Relaxed structures from a DFT study of an ordered monolayer of the phosphonic acid C6H2F5O3P (R-PO(OH)2 → RPO3H* + ½ H2, R = pentafluorophenyl) on bare Ru(0001)

They can include metastable forms, forms that only their symmetry keeps from distorting, and reference structures, such as a clean host or a free molecule. Many lattices were held, and may come from another functional. Learned potentials proposed many of the starting structures, and made any amorphous part.

A slab (12 C, 10 F, 2 H, 6 O, 2 P and 32 Ru atoms), relaxed in rev-vdW-DF2 with the first 16 atoms held:
64
Lattice="-10.788 0 0 0 -4.6713 0 0 0 36" pbc="T T F"
Ru -8.091 -3.114 1
Ru -5.394 -3.114 1
Ru -2.697 -3.114 1
Ru 0 -3.114 1
Ru -9.44 -0.779 1
Ru -6.742 -0.779 1
Ru -4.045 -0.779 1
Ru -1.348 -0.779 1
Ru -9.44 -3.893 3.126
Ru -6.742 -3.893 3.126
Ru -4.045 -3.893 3.126
Ru -1.348 -3.893 3.126
Ru -8.091 -1.557 3.126
Ru -5.394 -1.557 3.126
Ru -2.697 -1.557 3.126
Ru 0 -1.557 3.126
Ru -8.095 -3.127 5.262
Ru -5.398 -3.121 5.253
Ru -2.692 -3.122 5.277
Ru -0.002 -3.118 5.292
Ru -9.442 -0.785 5.276
Ru -6.739 -0.786 5.25
Ru -4.042 -0.788 5.264
Ru -1.348 -0.781 5.296
Ru -9.424 -3.903 7.336
Ru -6.713 -3.9 7.286
Ru -4.095 -3.906 7.327
Ru -10.78 -1.56 7.349
Ru -8.038 -1.573 7.316
Ru -5.415 -1.561 7.283
Ru -2.724 -1.568 7.333
Ru -1.351 -3.896 7.361
O -7.884 -1.428 9.436
O -9.407 -3.991 9.528
O -2.987 -1.663 9.529
O -3.996 -3.982 9.62
O -1.443 -3.75 9.55
O -10.439 -1.607 9.731
H -3.765 -0.3 9.748
H -10.256 -2.605 9.825
P -2.711 -3.078 10.027
P -9.108 -0.736 10.007
F -7.129 -3.69 11.397
C -2.787 -3.052 11.838
F -4.52 -1.392 11.829
C -8.8 -0.679 11.793
F -1.153 -0.111 12.08
C -7.8 -4.486 12.259
F -10.336 -2.419 12.376
C -3.677 -2.205 12.514
C -2 -3.889 12.637
C -9.412 -1.497 12.745
C -7.459 -4.406 13.606
C -3.749 -2.153 13.902
C -2.055 -3.859 14.028
F -6.502 -3.546 14.021
C -9.097 -1.431 14.099
F -4.605 -1.305 14.511
C -8.116 -0.541 14.536
C -2.93 -2.983 14.668
F -1.272 -0.014 14.756
F -9.719 -2.239 14.984
F -7.795 -0.47 15.835
F -2.993 -2.946 16.005

A slab (12 C, 10 F, 2 H, 6 O, 2 P and 32 Ru atoms), relaxed in rev-vdW-DF2 with the first 16 atoms held:
64
Lattice="0 9.3427 0 -5.394 0 0 0 0 36" pbc="T T F"
Ru -2.697 1.557 1
Ru 0 1.557 1
Ru -4.045 3.893 1
Ru -1.349 3.893 1
Ru -2.697 6.228 1
Ru 0 6.228 1
Ru -4.045 8.564 1
Ru -1.349 8.564 1
Ru -4.045 0.779 3.126
Ru -1.349 0.779 3.126
Ru -2.697 3.114 3.126
Ru 0 3.114 3.126
Ru -4.045 5.45 3.126
Ru -1.349 5.45 3.126
Ru -2.697 7.786 3.126
Ru 0 7.786 3.126
Ru -2.692 1.557 5.267
Ru -0.003 1.559 5.265
Ru -4.046 3.887 5.269
Ru -1.349 3.884 5.277
Ru -5.39 6.229 5.266
Ru -2.701 6.229 5.266
Ru -4.047 8.556 5.277
Ru -1.347 8.559 5.269
Ru -4.048 0.782 7.319
Ru -1.343 0.775 7.288
Ru -5.393 3.115 7.35
Ru -2.705 3.109 7.347
Ru -4.048 5.445 7.288
Ru -1.348 5.454 7.318
Ru -2.687 7.78 7.344
Ru 0 7.788 7.351
O -0.058 3.27 9.521
O -5.331 7.937 9.525
O -3.97 0.688 9.568
O -2.644 3.055 9.57
O -1.421 5.363 9.565
O -2.746 7.723 9.566
H -3.336 1.401 9.881
H -2.052 6.08 9.879
P -1.387 3.798 10.011
P -4.001 8.464 10.011
F -4.779 5.227 11.739
F -0.592 0.554 11.76
C -1.353 3.87 11.822
C -4.021 8.534 11.822
F -3.3 2.493 12.14
F -2.079 7.145 12.122
C -0.334 4.586 12.465
C -5.029 9.256 12.475
C -2.286 3.235 12.65
C -3.08 7.898 12.641
C -0.25 4.679 13.849
C -5.094 0.015 13.86
C -2.222 3.313 14.038
C -3.122 7.989 14.029
F -4.647 5.384 14.43
F -0.687 0.725 14.451
C -1.2 4.039 14.644
C -4.131 8.725 14.646
F -3.137 2.673 14.797
F -2.196 7.352 14.779
F -1.124 4.116 15.98
F -4.185 8.814 15.981

A slab (12 C, 10 F, 2 H, 6 O, 2 P and 32 Ru atoms), relaxed in rev-vdW-DF2 with the first 16 atoms held:
64
Lattice="-6.7425 -2.3357 0 1.3485 -7.007 0 0 0 36" pbc="T T F"
Ru -5.394 -7.786 1
Ru -2.697 -7.786 1
Ru -4.045 -5.45 1
Ru -1.349 -5.45 1
Ru -5.394 -3.114 1
Ru -2.697 -3.114 1
Ru 0 -3.114 1
Ru -1.349 -0.779 1
Ru -4.045 -8.564 3.126
Ru -5.394 -6.228 3.126
Ru -2.697 -6.228 3.126
Ru 0 -6.228 3.126
Ru -4.046 -3.893 3.126
Ru -1.349 -3.893 3.126
Ru -2.697 -1.557 3.126
Ru 0 -1.557 3.126
Ru -5.405 -7.784 5.275
Ru -2.697 -7.78 5.272
Ru -4.049 -5.45 5.274
Ru -1.353 -5.448 5.271
Ru -5.4 -3.111 5.271
Ru -2.707 -3.112 5.273
Ru 0 -3.107 5.271
Ru -1.351 -0.778 5.275
Ru -4.052 -8.549 7.331
Ru -0.022 -6.252 7.349
Ru -5.391 -6.211 7.343
Ru -2.699 -6.223 7.299
Ru -4.068 -3.916 7.341
Ru -1.352 -3.88 7.329
Ru -0.002 -1.552 7.3
Ru -2.695 -1.54 7.342
O -4.034 -8.333 9.532
O 0.136 -6.386 9.503
O -3.915 -4.049 9.482
O -1.343 -3.686 9.527
O -5.581 -6.37 9.707
O -2.882 -1.706 9.687
H 0.181 -3.746 9.801
H -3.864 -1.413 9.787
P -5.423 -7.935 10.03
P -2.732 -3.271 10.015
F -2.92 -5.818 11.529
F -5.901 -3.321 11.554
C -5.42 -8.127 11.834
C -2.731 -3.452 11.817
C -2.82 -4.747 12.35
F 0.368 -3.648 12.31
F -2.476 -1.119 12.315
C -6.313 -2.329 12.374
C 0.852 -4.838 12.742
C -2.599 -2.402 12.732
C -2.794 -4.988 13.719
C -6.289 -2.57 13.743
C 0.851 -5.061 14.117
C -2.563 -2.62 14.108
F -2.897 -6.247 14.199
F -5.837 -3.746 14.228
C -5.407 -8.601 14.623
C -2.669 -3.918 14.606
F 0.395 -4.117 14.966
F -2.414 -1.585 14.96
F -5.397 -8.824 15.944
F -2.644 -4.139 15.926

A slab (12 C, 10 F, 2 H, 6 O, 2 P and 32 Ru atoms), relaxed in rev-vdW-DF2 with the first 16 atoms held:
64
Lattice="-2.697 9.3427 0 -5.394 0 0 0 0 36" pbc="T T F"
Ru -5.394 1.557 1
Ru -2.697 1.557 1
Ru -4.045 3.893 1
Ru -1.349 3.893 1
Ru -5.394 6.228 1
Ru -2.697 6.228 1
Ru -6.742 8.564 1
Ru -4.045 8.564 1
Ru -4.045 0.779 3.126
Ru -1.349 0.779 3.126
Ru -5.394 3.114 3.126
Ru -2.697 3.114 3.126
Ru -6.742 5.45 3.126
Ru -4.045 5.45 3.126
Ru -5.394 7.786 3.126
Ru -2.697 7.786 3.126
Ru -5.392 1.555 5.277
Ru -2.703 1.56 5.276
Ru -4.042 3.899 5.278
Ru -1.344 3.889 5.282
Ru -5.394 6.225 5.272
Ru -2.696 6.231 5.282
Ru -6.754 8.566 5.274
Ru -4.045 8.564 5.282
Ru -4.056 0.783 7.297
Ru -1.364 0.777 7.338
Ru -5.351 3.104 7.33
Ru -2.702 3.131 7.344
Ru -4.032 5.449 7.297
Ru -6.742 5.451 7.349
Ru -5.423 7.788 7.318
Ru -2.716 7.787 7.358
O -1.604 0.658 9.533
O -5.2 3.171 9.465
O -2.91 7.804 9.543
O -6.576 5.395 9.581
O -5.496 7.813 9.59
O -2.358 3.15 9.711
H -2.213 2.145 9.814
H -5.77 6.87 9.846
P -6.382 3.943 10.02
P -4.133 8.556 10.016
F -4.204 5.259 11.525
F -4.805 0.6 11.651
C -6.167 3.934 11.823
C -4.101 8.64 11.826
F -6.101 7.372 12.208
F -2.675 2.56 12.333
C -0.357 0.013 12.422
C -5.06 4.607 12.353
C -1.596 3.274 12.74
C -5.045 8.08 12.688
C -4.792 4.651 13.716
C -0.253 0.168 13.8
C -1.352 3.302 14.112
C -4.958 8.209 14.072
F -3.715 5.321 14.186
F -4.63 0.878 14.336
C -5.643 3.995 14.606
C -3.906 8.928 14.633
F -5.884 7.633 14.868
F -2.177 2.656 14.962
F -5.395 4.024 15.922
F -3.812 9.064 15.963

A slab (12 C, 10 F, 2 H, 6 O, 2 P and 40 Ru atoms), relaxed in rev-vdW-DF2 with the first 20 atoms held:
72
Lattice="-13.485 0 0 0 -4.6713 0 0 0 36" pbc="T T F"
Ru -10.788 -3.114 1
Ru -8.091 -3.114 1
Ru -5.394 -3.114 1
Ru -2.697 -3.114 1
Ru 0 -3.114 1
Ru -12.137 -0.779 1
Ru -9.44 -0.779 1
Ru -6.742 -0.779 1
Ru -4.045 -0.779 1
Ru -1.349 -0.779 1
Ru -12.137 -3.893 3.126
Ru -9.44 -3.893 3.126
Ru -6.742 -3.893 3.126
Ru -4.045 -3.893 3.126
Ru -1.349 -3.893 3.126
Ru -10.788 -1.557 3.126
Ru -8.091 -1.557 3.126
Ru -5.394 -1.557 3.126
Ru -2.697 -1.557 3.126
Ru 0 -1.557 3.126
Ru -13.483 -3.116 5.269
Ru -10.79 -3.118 5.264
Ru -8.095 -3.114 5.261
Ru -5.397 -3.116 5.279
Ru -2.699 -3.112 5.292
Ru -12.133 -0.779 5.261
Ru -9.437 -0.783 5.263
Ru -6.745 -0.781 5.269
Ru -4.044 -0.778 5.292
Ru -1.345 -0.782 5.279
Ru -12.079 -3.89 7.312
Ru -9.47 -3.889 7.325
Ru -6.805 -3.899 7.338
Ru -4.057 -3.897 7.345
Ru -1.333 -3.897 7.338
Ru -13.422 -1.565 7.339
Ru -10.757 -1.554 7.326
Ru -8.149 -1.555 7.313
Ru -5.409 -1.563 7.34
Ru -2.685 -1.562 7.346
O -1.393 -3.984 9.545
O -6.907 -3.728 9.473
O -5.347 -1.651 9.548
O -13.317 -1.391 9.475
O -4.351 -3.957 9.683
O -2.388 -1.62 9.679
H -2.167 -2.614 9.791
H -4.572 -0.279 9.796
P -5.667 -3.063 10.025
P -1.073 -0.725 10.023
C -5.805 -3.073 11.831
C -0.939 -0.731 11.83
F -12.82 -2.522 11.861
F -7.414 -0.186 11.853
F -2.542 -3.642 12.052
F -4.196 -1.317 12.062
C -6.662 -3.954 12.511
C -0.088 -1.615 12.514
C -1.696 -4.535 12.624
C -5.048 -2.208 12.63
C -6.759 -3.961 13.902
C -13.484 -1.622 13.906
C -1.631 -4.529 14.012
C -5.123 -2.201 14.017
F -12.665 -2.493 14.53
F -7.583 -0.159 14.521
F -2.38 -3.664 14.73
C -5.985 -3.086 14.661
F -4.374 -1.339 14.739
C -0.774 -0.744 14.661
F -6.069 -3.095 15.998
F -0.699 -0.754 15.998

A slab (12 C, 10 F, 2 H, 6 O, 2 P and 40 Ru atoms), relaxed in rev-vdW-DF2 with the first 20 atoms held:
72
Lattice="-13.485 0 0 0 -4.6713 0 0 0 36" pbc="T T F"
Ru -10.788 -3.114 1
Ru -8.091 -3.114 1
Ru -5.394 -3.114 1
Ru -2.697 -3.114 1
Ru 0 -3.114 1
Ru -12.137 -0.779 1
Ru -9.44 -0.779 1
Ru -6.742 -0.779 1
Ru -4.045 -0.779 1
Ru -1.349 -0.779 1
Ru -12.137 -3.893 3.126
Ru -9.44 -3.893 3.126
Ru -6.742 -3.893 3.126
Ru -4.045 -3.893 3.126
Ru -1.349 -3.893 3.126
Ru -10.788 -1.557 3.126
Ru -8.091 -1.557 3.126
Ru -5.394 -1.557 3.126
Ru -2.697 -1.557 3.126
Ru 0 -1.557 3.126
Ru -13.481 -3.118 5.277
Ru -10.786 -3.116 5.271
Ru -8.09 -3.119 5.263
Ru -5.395 -3.112 5.272
Ru -2.693 -3.112 5.275
Ru -12.133 -0.784 5.278
Ru -9.44 -0.781 5.272
Ru -6.742 -0.781 5.27
Ru -4.051 -0.782 5.277
Ru -1.35 -0.779 5.276
Ru -12.117 -3.908 7.346
Ru -9.385 -3.893 7.316
Ru -6.794 -3.887 7.318
Ru -4.039 -3.891 7.33
Ru -1.344 -3.892 7.302
Ru -8.103 -1.556 7.322
Ru -2.685 -1.557 7.348
Ru -0.026 -1.563 7.344
Ru -10.74 -1.57 7.354
Ru -5.445 -1.554 7.356
O -3.861 -3.96 9.507
O -0.052 -1.417 9.482
O -5.489 -1.325 9.508
O -11.949 -4.035 9.568
O -10.977 -1.68 9.685
O -2.94 -1.609 9.713
H -11.201 -2.676 9.79
H -3.183 -2.605 9.803
P -12.272 -0.784 10.028
P -4.217 -0.685 10.027
F -6.136 -3.63 11.456
F -0.706 -3.872 11.6
C -12.439 -0.797 11.83
C -4.365 -0.514 11.822
C -5.33 -4.292 12.312
F -10.763 -2.463 12.255
C -13.432 -4.659 12.397
F -2.625 -2.059 12.39
C -11.714 -1.613 12.706
C -3.571 -1.167 12.769
C -5.483 -4.04 13.672
C -0.194 -4.633 13.765
F -6.406 -3.159 14.108
C -11.951 -1.613 14.08
C -3.712 -0.939 14.136
F -1.147 -3.827 14.279
C -12.934 -0.781 14.614
C -4.666 -0.03 14.59
F -11.242 -2.423 14.892
F -2.927 -1.589 15.02
F -4.802 -4.466 15.903
F -13.168 -0.772 15.932

A slab (12 C, 10 F, 2 H, 6 O, 2 P and 40 Ru atoms), relaxed in rev-vdW-DF2 with the first 20 atoms held:
72
Lattice="1.3485 11.6784 0 -5.394 0 0 0 0 36" pbc="T T F"
Ru -2.697 1.557 1
Ru 0 1.557 1
Ru -4.045 3.893 1
Ru -1.348 3.893 1
Ru -2.697 6.228 1
Ru 0 6.228 1
Ru -4.045 8.564 1
Ru -1.349 8.564 1
Ru -2.697 10.9 1
Ru 0 10.9 1
Ru -4.045 0.779 3.126
Ru -1.349 0.779 3.126
Ru -2.697 3.114 3.126
Ru 0 3.114 3.126
Ru -4.045 5.45 3.126
Ru -1.349 5.45 3.126
Ru -2.697 7.786 3.126
Ru 0 7.786 3.126
Ru -4.045 10.121 3.126
Ru -1.349 10.121 3.126
Ru -2.688 1.555 5.28
Ru 0.002 1.556 5.275
Ru -4.044 3.892 5.27
Ru -1.345 3.888 5.265
Ru -2.708 6.228 5.262
Ru 0.001 6.237 5.276
Ru -4.05 8.566 5.277
Ru -1.345 8.567 5.274
Ru -2.697 10.897 5.264
Ru 0.001 10.902 5.253
Ru -4.037 0.753 7.34
Ru -2.693 3.122 7.346
Ru 0.011 3.113 7.291
Ru -4.063 5.445 7.347
Ru -1.376 5.459 7.311
Ru -2.706 7.836 7.306
Ru -4.036 10.114 7.312
Ru -1.359 10.107 7.31
Ru -1.322 0.757 7.361
Ru -0.008 7.819 7.367
O -4.251 5.366 9.5
O -0.116 7.656 9.518
O -1.298 0.86 9.594
O -2.575 3.121 9.582
O -1.432 5.528 9.56
O -3.829 0.845 9.653
H -1.742 4.611 9.844
H -4.737 1.114 9.96
P -0.023 6.214 9.98
P -2.488 1.677 10.064
F -3.388 7.565 11.661
F -4.537 2.97 11.8
C 0.029 6.235 11.792
C -2.521 1.697 11.873
F -1.918 4.875 12.137
F -0.525 0.388 12.161
C -4.326 6.944 12.41
C -3.548 2.386 12.528
C -0.886 5.608 12.639
C -1.557 1.087 12.686
C -4.207 7.03 13.794
C -3.614 2.497 13.91
C -0.793 5.678 14.024
C -1.603 1.179 14.076
F -3.19 7.719 14.354
F -4.618 3.179 14.501
C 0.251 6.392 14.608
C -2.63 1.892 14.692
F -0.654 0.586 14.826
F -1.698 5.044 14.802
F 0.363 6.452 15.943
F -2.674 1.996 16.026

A slab (12 C, 10 F, 2 H, 6 O, 2 P and 40 Ru atoms), relaxed in rev-vdW-DF2 with the first 20 atoms held:
72
Lattice="-8.091 -4.6713 0 1.3485 -7.007 0 0 0 36" pbc="T T F"
Ru -6.742 -10.121 1
Ru -5.394 -7.786 1
Ru -2.697 -7.786 1
Ru -6.743 -5.45 1
Ru -4.045 -5.45 1
Ru -1.348 -5.45 1
Ru -5.394 -3.114 1
Ru -2.697 -3.114 1
Ru 0 -3.114 1
Ru -1.349 -0.779 1
Ru -6.743 -8.564 3.126
Ru -4.046 -8.564 3.126
Ru -5.394 -6.228 3.126
Ru -2.697 -6.228 3.126
Ru 0 -6.228 3.126
Ru -6.743 -3.893 3.126
Ru -4.046 -3.893 3.126
Ru -1.349 -3.893 3.126
Ru -2.697 -1.557 3.126
Ru 0 -1.557 3.126
Ru -6.748 -10.122 5.258
Ru -5.391 -7.785 5.277
Ru -2.696 -7.784 5.282
Ru -4.044 -5.456 5.276
Ru -1.349 -5.459 5.261
Ru -6.743 -5.447 5.287
Ru -5.394 -3.117 5.272
Ru -2.692 -3.118 5.281
Ru 0.002 -3.109 5.281
Ru -1.344 -0.778 5.283
Ru -5.415 -10.856 7.348
Ru -6.728 -8.567 7.304
Ru -4.05 -8.531 7.312
Ru -2.69 -6.263 7.322
Ru -0.02 -6.224 7.311
Ru -4.045 -3.903 7.335
Ru -1.325 -3.934 7.334
Ru -1.359 -8.539 7.361
Ru -5.373 -6.265 7.361
Ru 0.012 -1.55 7.36
O -5.374 -10.6 9.493
O -1.137 -3.995 9.458
O -4.126 -3.873 9.508
O -0.055 -1.625 9.588
O -2.562 -1.879 9.711
H -3.302 -2.6 9.751
H -6.599 -6.142 9.914
O -5.614 -5.861 9.921
P -1.152 -2.593 10.039
P -5.499 -4.273 10.074
F -5.281 -8.85 11.619
F 0.074 -4.856 11.712
C -5.374 -3.877 11.835
C -1.092 -2.763 11.84
F -0.864 -7.685 12.195
F -3.961 -5.766 12.219
C -4.576 -9.712 12.378
C -0.497 -3.883 12.445
C -4.583 -4.662 12.687
C -1.642 -1.795 12.694
C -4.39 -9.364 13.715
C -0.456 -4.034 13.83
C -4.378 -4.328 14.023
C -1.631 -1.94 14.08
F -4.946 -8.239 14.209
F 0.141 -5.11 14.379
C -4.965 -3.172 14.541
C -1.031 -3.064 14.65
F -3.601 -5.098 14.812
F -0.847 -8.014 14.871
F -4.769 -2.839 15.826
F -1.007 -3.208 15.983

A slab (6 C, 5 F, 1 H, 3 O, 1 P and 24 Ru atoms), relaxed in rev-vdW-DF2 with the first 12 atoms held:
40
Lattice="-8.091 0 0 0 -4.6713 0 0 0 36" pbc="T T F"
Ru -5.394 -3.114 1
Ru -2.697 -3.114 1
Ru 0 -3.114 1
Ru -6.742 -0.779 1
Ru -4.045 -0.779 1
Ru -1.349 -0.779 1
Ru -6.742 -3.893 3.126
Ru -4.045 -3.893 3.126
Ru -1.349 -3.893 3.126
Ru -5.394 -1.557 3.126
Ru -2.697 -1.557 3.126
Ru 0 -1.557 3.126
Ru -5.392 -3.119 5.268
Ru -2.699 -3.115 5.276
Ru -0.001 -3.117 5.27
Ru -6.742 -0.787 5.26
Ru -4.042 -0.781 5.272
Ru -1.349 -0.78 5.27
Ru -6.752 -3.892 7.318
Ru -8.043 -1.555 7.315
Ru -5.439 -1.553 7.316
Ru -2.686 -1.563 7.346
Ru -4.089 -3.897 7.354
Ru -1.309 -3.9 7.355
O -4.115 -3.726 9.504
O -2.54 -1.66 9.541
O -1.552 -3.97 9.67
H -1.777 -0.289 9.789
P -2.856 -3.072 10.03
C -2.918 -3.059 11.837
F -1.191 -1.404 11.952
F -4.595 -0.103 11.963
C -3.778 -3.89 12.571
C -2.076 -2.218 12.578
C -3.815 -3.864 13.964
C -2.104 -2.167 13.967
F -1.295 -1.323 14.639
F -4.64 -0.018 14.639
C -2.981 -2.996 14.667
F -3.016 -2.963 16.005

A slab (6 C, 5 F, 1 H, 3 O, 1 P and 24 Ru atoms), relaxed in rev-vdW-DF2 with the first 12 atoms held:
40
Lattice="-1.3485 7.007 0 -5.394 0 0 0 0 36" pbc="T T F"
Ru -5.394 1.557 1
Ru -2.697 1.557 1
Ru -4.045 3.893 1
Ru -1.349 3.893 1
Ru -5.394 6.228 1
Ru -2.697 6.228 1
Ru -4.045 0.779 3.126
Ru -1.349 0.779 3.126
Ru -5.394 3.114 3.126
Ru -2.697 3.114 3.126
Ru -4.045 5.45 3.126
Ru -1.349 5.45 3.126
Ru -5.391 1.56 5.249
Ru -2.695 1.551 5.263
Ru -4.048 3.889 5.27
Ru -1.342 3.893 5.281
Ru -5.396 6.227 5.271
Ru -2.692 6.228 5.272
Ru -4.036 0.764 7.307
Ru -1.359 0.766 7.307
Ru -2.701 3.084 7.338
Ru -4.047 5.498 7.303
Ru -5.383 3.101 7.365
Ru -1.354 5.482 7.361
O -1.444 5.419 9.529
O -2.571 3.083 9.634
O -5.44 3.212 9.582
H -3.487 3.358 9.918
P -1.268 4.001 10.032
F -3.325 5.338 11.724
C -1.31 4.065 11.84
F -4.715 2.759 12.177
C -2.335 4.785 12.467
C -5.748 3.477 12.676
C -2.406 4.939 13.846
C -5.801 3.608 14.062
F -3.409 5.643 14.409
C -1.432 4.346 14.65
F -4.857 3.034 14.835
F -1.487 4.48 15.983

A slab (6 C, 5 F, 1 H, 3 O, 1 P and 24 Ru atoms), relaxed in rev-vdW-DF2 with the first 12 atoms held:
40
Lattice="-8.091 0 0 0 -4.6713 0 0 0 36" pbc="T T F"
Ru -5.394 -3.114 1
Ru -2.697 -3.114 1
Ru 0 -3.114 1
Ru -6.742 -0.779 1
Ru -4.045 -0.779 1
Ru -1.349 -0.779 1
Ru -6.742 -3.893 3.126
Ru -4.045 -3.893 3.126
Ru -1.349 -3.893 3.126
Ru -5.394 -1.557 3.126
Ru -2.697 -1.557 3.126
Ru 0 -1.557 3.126
Ru -8.09 -3.117 5.271
Ru -5.397 -3.117 5.271
Ru -2.696 -3.123 5.261
Ru -6.74 -0.78 5.275
Ru -4.047 -0.783 5.267
Ru -1.347 -0.782 5.271
Ru -6.754 -3.899 7.345
Ru -4 -3.89 7.316
Ru -1.395 -3.89 7.316
Ru -2.686 -1.556 7.319
Ru -5.35 -1.56 7.35
Ru -0.04 -1.565 7.357
O -6.91 -4.001 9.539
O -5.305 -1.375 9.491
O -7.86 -1.646 9.71
H -7.626 -2.64 9.807
P -6.57 -0.737 10.032
F -4.751 -3.643 11.545
C -6.397 -0.671 11.831
F -7.977 -2.411 12.319
C -5.459 -4.448 12.366
C -7.086 -1.482 12.74
C -5.23 -4.341 13.733
C -6.869 -1.397 14.114
F -4.338 -3.453 14.215
C -5.942 -0.485 14.614
F -7.531 -2.209 14.962
F -5.726 -0.398 15.933
